Simulation summary

gaseous Ru(cod)(CO), name: carbonyl(1,5-cyclooctadiene)ruthenium
functional: binary-encounter-Bethe (BEB) theory on G0W0 levels//ωB97X-D3(BJ)
remark: not checked against measurements
electron collisional ionisation rate coefficient in a Maxwellian plasma with kT_e = 2 eV: 2.2e-15 m³/s
electron collisional ionisation rate coefficient in a Maxwellian plasma with kT_e = 3 eV: 1.2e-14 m³/s
electron collisional ionisation rate coefficient in a Maxwellian plasma with kT_e = 5 eV: 5.9e-14 m³/s
electron collisional ionisation rate coefficient in a Maxwellian plasma with kT_e = 10 eV: 2.6e-13 m³/s

periodic bulk crystal of GaF3 (space group R-3c), etch reaction GaF3(s) + 3 Htfac(g) → Ga(tfac)3(g) + 3 HF(g) (tfac = trifluoroacetylacetonate)
functional: ωB97M-V//r2SCAN+rVV10
remark: only r2SCAN+rVV10 has a lab check's verdict
energy of the overall reaction per atom removed: 1.23 eV